hydroxylated monoclinic HfO2(-111), with 2.3 terminal OH and 2.3 bridging OH per nm², reaction Ru(tmm)(CO)3 → Ru(tmm)(CO)2* + CO (Ru(tmm)(CO)3 = tricarbonyl(trimethylenemethane)ruthenium) at a full inhibitor layer of (dimethylamino)trimethylsilane (bound by SiMe3(NMe2) + H* → SiC3H9* + C2H7N; 3.1 per nm²), 1.31 nm² cell, gas at 10 Pa / transition-state theory on ωB97M-V//r2SCAN+rVV10 (remark: not checked against measurements; from a constrained structure, not a true saddle; the final products' energy is unknown; with estimated vibrations) / log₁₀ of the net reaction rate per surface site (s⁻¹) at 150 °C, side reactions ignored: -50.0 / log₁₀ of the net reaction rate per surface site (s⁻¹) at 250 °C, side reactions ignored: -40.6 / log₁₀ of the net reaction rate per surface site (s⁻¹) at 350 °C, side reactions ignored: -34.2
bare TiN(100), reaction [C6H6N]* + TiI4 → I* + [C6H6N]TiI3* at a full inhibitor layer of aniline (bound by aniline → C6H6N* + ½ H2; 4.5 per nm²), 1.78 nm² cell, gas at 10 Pa / transition-state theory on rev-vdW-DF2//r2SCAN+rVV10 (remark: not checked against measurements; a higher saddle may lie on the way; a product has no bond to the surface, and might desorb; from a constrained structure, not a true saddle; other bonds change too; the product can fall back, so it assumes a further step that takes 1 s; with estimated vibrations) / log₁₀ of the net reaction rate per surface site (s⁻¹) at 250 °C, side reactions ignored: -21.2 / log₁₀ of the net reaction rate per surface site (s⁻¹) at 400 °C, side reactions ignored: -16.9 / log₁₀ of the net reaction rate per surface site (s⁻¹) at 550 °C, side reactions ignored: -15.7
OH-terminated α-cristobalite SiO2(101) (single silanols, 4.9 OH/nm²), methoxo(methyl)bis(methylcyclopentadienyl)hafnium adsorbed, A = 1.63 nm² per cell / transition-state theory on ωB97M-V//r2SCAN+rVV10 (remark: not checked against measurements) / Arrhenius E_des for intact molecular desorption at 250 °C: 1.08 eV / base-10 logarithm of the rate constant for desorption of the intact molecule in s⁻¹ at 150 °C: 6.6 / base-10 logarithm of the rate constant for desorption of the intact molecule in s⁻¹ at 250 °C: 9.1 / base-10 logarithm of the rate constant for desorption of the intact molecule in s⁻¹ at 350 °C: 10.8 / base-10 logarithm of the rate constant for desorption of the intact molecule in s⁻¹ at 450 °C: 12.0